Simulation summary

| Formula | System | Method | Remark | Initial-state contribution to the ruthenium 3d5/2 chemical shift from ruthenium with 4 bonded oxygen neighbours in RuO4 vapour [eV] |
|---|---|---|---|---|
| Si0.5Ge0.5(100), with OH on each dimer's Si and H on its Ge, on alternate sides of the row | Ru atom (bonded to 4 O) of intact adsorbed RuO4, coverage 0.82 per nm² | r2SCAN ΔSCF on r2SCAN+rVV10 geometries | not checked against measurements; one random arrangement of the alloy; at best metastable, as a reacted form is lower; a bond of the surface opens; less sure for a transition metal in a compound | -3.79 |